1. the coincidence interface of Ru(0001) with O-terminated α-quartz SiO2(0001), matched at 13:4 surface cells, rotated by 13.9°, SiO2 strained by -0.9% and -0.9%: r2SCAN (remark: an idealized interface) lowest formation energy of an interfacial Ru vacancy (against bulk Ru) 0.48 eV, lowest formation energy of an interfacial Ru interstitial (against bulk Ru) 1.00 eV